First-principles data

[DFT-r2SCAN] HgSn in Pm-3m (remark: without LO-TO splitting): highest optical phonon frequency at Γ = 63 1/cm
[DFT-PBEsol] L21 ScPd2In (remark: without LO-TO splitting): highest optical phonon frequency at Γ = 214 1/cm